Q: What does DFT (r2SCAN) give for an In atom (bonded to 5 O; to 6 O without the defect; 2.47 Å from the defect) at an O vacancy (charge 0; the missing O was bonded to 2 In and 1 Ga; nearest metals In at 1.5 Å, Ga at 1.7 Å, In at 2.5 Å, Zn at 3.2 Å and In at 3.5 Å) in amorphous InGaZnO4 of low density (5.53 g/cm³) (remark: such values missed their lab check, which had only other elements; a learned potential made the glass)?
A: The ¹¹⁵In NMR quadrupolar coupling parameter C_Q is 173 MHz and the quadrupolar asymmetry is 0.62.